amorphous SiO2 surface bearing 4.1 OH groups per nm², PCl3 adsorbed, 1.45 nm² surface unit cell by rev-vdW-DF2//r2SCAN+rVV10 (remark: not checked against measurements; one patch of a glass that a learned potential made; the slab has a lower form) => molecular E_ads, negative for exothermic adsorption -0.58 eV
bare TiN(100), tricarbonyl(1,3-cyclohexadiene)ruthenium adsorbed on a full inhibitor layer of pyridine (bound by pyridine → C5H4N* + ½ H2; 4.5 per nm²), less one molecule per cell,, 1.78 nm² cell by r2SCAN+rVV10 (remark: not checked against measurements) => molecular E_ads, negative for exothermic adsorption -0.57 eV
bare (0001) face of ruthenium, (cyclopentadienyl)tris(dimethylamido)hafnium adsorbed on a full inhibitor layer of trimethylamine (bound by NMe3 → C3H8N* + ½ H2; 3.2 per nm²), 1.57 nm² surface unit cell by rev-vdW-DF2//r2SCAN+rVV10 (remark: not checked against measurements) => molecular E_ads, negative for exothermic adsorption -0.71 eV
a-Si3N4 slab terminated by NH2 (4.3 nm⁻²) and NH (4.3 nm⁻²), WF6 adsorbed on a full inhibitor layer of acetylacetone (enol) (bound by Hacac + NH2* → C5H7O2* + NH3; 3.4 per nm²), less one molecule per cell,, 1.16 nm² surface unit cell by rev-vdW-DF2//r2SCAN+rVV10 (remark: not checked against measurements; one patch of a glass that a learned potential made; the slab has a lower form) => molecular E_ads, negative for exothermic adsorption -0.38 eV
bare W(110), tetrakis(dimethylamido)hafnium adsorbed on a full inhibitor layer of (dimethylamino)trimethylsilane (bound by SiMe3(NMe2) → SiC5H14N* + ½ H2; 2.0 per nm²), less one molecule per cell,, 1.48 nm² cell by rev-vdW-DF2//r2SCAN+rVV10 (remark: not checked against measurements) => molecular E_ads, negative for exothermic adsorption -1.78 eV
amorphous HfO2 surface bearing 6.7 OH groups per nm², H2 adsorbed on a full inhibitor layer of ethanol (bound by EtOH + OH* → C2H5O* + H2O; 5.9 per nm²), 1.19 nm² surface unit cell by optB88-vdW//r2SCAN+rVV10 (remark: r2SCAN+rVV10 missed its lab check on layers' densities and losses; one patch of a glass that a learned potential made; the reference surface relaxed to a lower form) => molecular E_ads, negative for exothermic adsorption -0.14 eV
amorphous Al2O3 surface bearing 7.2 OH groups per nm², Mo(CO)6 adsorbed on a full inhibitor layer of benzotriazole (bound by benzotriazole + OH* → C6H4N3* + H2O; 3.6 per nm²), less one molecule per cell,, 1.11 nm² surface unit cell by optB88-vdW//r2SCAN+rVV10 (remark: not checked against measurements; includes a rearrangement of the surface; one patch of a glass that a learned potential made; the slab has a lower form) => molecular E_ads, negative for exothermic adsorption -1.01 eV